r2SCAN gives Cd on Ga's site next to interstitial Ga in wurtzite GaN (P63mc) (charge 0) a Q_Ga (Bader, single atom at r = 1.4 Å from the defect centre) of 0.81 e, a N Bader charge (mean of 2 atoms, 1.7 Å from defect centre) of -1.61 e, a Q_N (Bader, single atom at r = 2.7 Å from the defect centre) of -1.65 e, a Ga Bader charge (mean of 2 atoms, 2.7 Å from defect centre) of 1.58 e, a Ga Bader charge (mean of 2 atoms, 2.8 Å from defect centre) of 1.60 e and a Q_N (Bader, single atom at r = 2.9 Å from the defect centre) of -1.60 e.
r2SCAN gives a platinum atom occupying a gallium lattice site in CuAu-type In0.5Ga0.5As (In and Ga in alternate (001) planes (the real alloy is mostly random), charge -1, atom: Ga with 4 As at 2.43 to 2.49 Å, 4.3 Å from the defect) a ground-state Bader charge of Ga of 0.66 e and a Δq_Bader(Ga) relative to the pristine bulk of -0.02 e.
r2SCAN gives a cadmium atom occupying a gallium lattice site next to a phosphorus monovacancy in zinc-blende GaP (F-43m, No. 216) (q = -2) a Ga Bader charge (mean of 4 atoms, 4.1 Å from defect centre) of 0.79 e, a Q_P (Bader, single atom at r = 4.3 Å from the defect centre) of -0.80 e and a P Bader charge (mean of 2 atoms, 4.6 Å from defect centre) of -0.80 e.
r2SCAN on r2SCAN+rVV10 geometries predicts that a Ga atom (in CH3Ga; bonded to C, and to 3 Pd of the surface) of reacted GaMe3 (split into CH3Ga (on Pd) and 2 × CH3 (on Pd)) on bare (111)-oriented palladium surface (θ = 0.95 nm⁻²) (remark: other products may be lower) has a Bader charge on Ga in the ground state of 0.91 e, a final-state Bader charge of Ga, including the core-hole charge of 0.90 e and a ΔN_Bader of the adsorbate (core-hole state minus ground state, overestimates charge transfer) of 0.99.
r2SCAN on r2SCAN+rVV10 geometries gives a surface Ga atom (bonded to 3 O, and to Cl of the adsorbate; 0.1 Å above the adsorbate-free surface's top heavy atom; Ga-O 1.81 to 1.91 Å, Ga-adsorbate Cl 2.22 Å) beside reacted ZrCl4 (split into Cl3Zr (on Ga and O) and Cl (on Ga)) on adsorbate-free β-Ga2O3(010) (θ = 0.73 nm⁻²) (remark: the surface is metastable, as it has a lower form; other products may be lower) a Bader charge on Ga in the ground state of 1.80 e and a final-state Bader charge of Ga, including the core-hole charge of 2.14 e.
r2SCAN on r2SCAN+rVV10 geometries gives a Ga atom (bonded to 3 Cl, and to O of the surface) of intact adsorbed GaCl3 on α-quartz SiO2(0001) with a geminal silanol surface concentration of 9.7 × 10¹⁴ cm⁻² (θ = 0.70 nm⁻²) a Bader charge on Ga in the ground state of 1.66 e, a final-state Bader charge of Ga, including the core-hole charge of 1.98 e and a ΔN_Bader of the adsorbate (core-hole state minus ground state, overestimates charge transfer) of 0.13.
r2SCAN gives a beryllium atom occupying a gallium lattice site next to a gallium-on-arsenic antisite in zinc-blende GaAs (q = +1) (remark: the ground state's spin is unsure) a Ga Bader charge (mean of 2 atoms, 4.3 Å from defect centre) of 0.67 e, an As Bader charge (mean of 2 atoms, 4.5 Å from defect centre) of -0.65 e, a Q_Ga (Bader, single atom at r = 4.6 Å from the defect centre) of 0.66 e, a Ga Bader charge (mean of 2 atoms, 4.8 Å from defect centre) of 0.66 e, an As Bader charge (mean of 2 atoms, 5.2 Å from defect centre) of -0.65 e and a Q_As (Bader, single atom at r = 5.5 Å from the defect centre) of -0.65 e.
r2SCAN predicts that interstitially incorporated Ga in amorphous Ga2O3 (charge +3 e, most stable site in each amorphous cell, cell-averaged) (remark: a learned potential made the glass) has a net Bader charge of Ga of 1.96 e and a M_tot of 0.0 Bohr magnetons.
r2SCAN gives interstitially incorporated Ga in amorphous Hf41Si11N48 (atom relaxed after insertion at the largest voids, unweighted mean over sites) (remark: a learned potential made the glass) a Bader charge of Ga at the saddle point of the lowest-barrier hop of 0.09 e, a QTAIM atomic volume of Ga at the saddle point of the hop with the smallest migration barrier of 18.7 Å³, a magnetic moment on Ga at the transition state for the lowest-energy-barrier hop of 0.1 Bohr magnetons and a Ga nearest-neighbor distance in the transition state of the easiest hop of 1.95 Å.
r2SCAN on r2SCAN+rVV10 geometries gives a Ga atom (in CH3Ga; bonded to C, and to 3 Ta of the surface) of reacted GaMe3 (split into CH3Ga (on Ta) and 2 × CH3 (on Ta)) on bare (110)-oriented tantalum surface (θ = 0.81 nm⁻²) (remark: other products may be lower) a Bader charge on Ga in the ground state of 0.07 e, a final-state Bader charge of Ga, including the core-hole charge of -0.21 e and a ΔN_Bader of the adsorbate (core-hole state minus ground state, overestimates charge transfer) of 1.22.